Computed values

LDA on r2SCAN+rVV10 geometries run on t-HfO2 (100) slab in vacuum (P42/nmc, 8 cation layers), Miller indices refer to a 3.6 × 3.6 × 5.2 Å cell, 1 O per 37 Å² cell on each surface replaced by 2 F each (remark: not checked against measurements) finished: bulk energy difference ΔE, parent phase minus monoclinic (P21/c) phase = 114.6 meV per cation
HSE06 on r2SCAN+rVV10 geometries run on a free-standing (112) film of 7 cation layers cut from tetragonal (P42/nmc) Hf0.5Zr0.5O2, indexed on a 3.6 × 3.6 × 5.2 Å cell, Hf and Zr in alternate planes, bare (remark: not checked against measurements) finished: bulk energy difference ΔE, parent phase minus monoclinic (P21/c) phase = 124.8 meV per cation
one-shot HSE06 on r2SCAN+rVV10 orbitals and geometries run on t-ZrO2 (112) slab in vacuum (P42/nmc, 8 cation layers), indices in the a, b, c = 3.6, 3.6, 5.2 Å setting, adsorbate-free (remark: not checked against measurements) finished: bulk energy difference ΔE, parent phase minus monoclinic (P21/c) phase = 96.6 meV per cation